Task: estimate the BEEF-vdW result for VZnHgGa [Pmmm].
Answer: volume per atom 17 Å^3/atom

Task: estimate the rVV10 result for monoclinic AlSnTe [C2/m, no. 12].
Answer: volume per atom 34 Å^3/atom

Q: What does PET-OMat-S (machine-learned potential) give for tetragonal FeIr2Ti3 [P4/mmm, no. 123]?
A: The volume per atom is 14 Å^3/atom.

Q: What does r²SCAN give for cubic BaNiO6SrU [F-43m, no. 216]?
A: The volume per atom is 14 Å^3/atom.